{"compound": "AuI", "space_group": "No. 12", "system": "ultrathin sheet, 4 monolayers", "method": "rVV10", "remark": "doubtful", "electron effective mass m* [m₀]": 1.03}
{"compound": "NaAgCl6", "space_group": "No. 2", "system": "neutral Na interstitial, 32-atom supercell", "method": "DFT-LDA", "remark": "doubtful", "net spin magnetic moment per cell [Bohr magnetons]": 0.069, "largest local spin magnetic moment μ_spin [Bohr magnetons]": 0.019}
{"compound": "SnGe5", "space_group": "No. 36", "method": "r2SCAN meta-GGA", "ΔE_f [eV atom⁻¹]": 0.04}
{"compound": "BaTeS3", "space_group": "No. 62", "system": "(001) slab, 5.5 Å thick film", "method": "HSE06 hybrid DFT", "CBM depth below vacuum [eV]": 2.41}
{"compound": "BaZn2Al", "space_group": "No. 160", "system": "neutral Al-on-Zn antisite defect (site 1 of 2), 32-atom supercell", "method": "DFT (PBEsol)", "mean density of states in a window of roughly ±0.4 eV centred on E_F [states/eV per atom]": 0.643}
{"compound": "CsAgPbF6", "space_group": "No. 149", "system": "substitutional Ga on the Pb site, 25% Ga substitution", "method": "DFT (PBEsol)", "remark": "doubtful: two programs disagree under PBEsol", "net spin magnetic moment per cell [Bohr magnetons]": 1}
{"compound": "AuAl", "space_group": "P4/nmm", "system": "(001) surface, 5.3 Å film", "method": "HSE06 hybrid DFT", "remark": "doubtful", "mean density of states in a window of roughly ±0.2 eV centred on E_F [states/eV per atom]": 0.236}
{"compound": "Hf2Zr4CN5", "space_group": "No. 47", "method": "HSE06 hybrid DFT", "mean density of states in a window of roughly ±0.4 eV centred on E_F [states/eV per atom]": 0.268}